compound & space group & functional & density of states N(E) averaged over approximately E$_{F}$ ± 0.2 eV [states/eV per atom] \\
\hline
monoclinic CMoNNb & Pm & r2SCAN & 0.471 \\